{"compound": "Mo2SBr2", "space_group": "Cmcm, #63", "system": "neutral S self-interstitial, 30-atom supercell, referenced to the pure elements", "method": "rVV10", "E_f [eV]": 0.9}
{"compound": "AuBr", "space_group": "P4_2/ncm, #138", "system": "2D sheet, 3-layer", "method": "revTPSS", "EA [eV]": 3.5}
{"compound": "ordered AlSb0.25As0.75", "space_group": "P-43m, #215", "method": "GGA-PBE", "calculated E_gap [eV]": 0.8}
{"compound": "pseudobrookite MgTi2O5", "system": "(001) face, 5.0 Å thick film", "method": "r²SCAN", "average nearest-neighbor distance [angstrom]": 1.815, "geometric slab thickness excluding atomic radii [angstrom]": 4.059, "minimum interatomic distance [angstrom]": 1.683}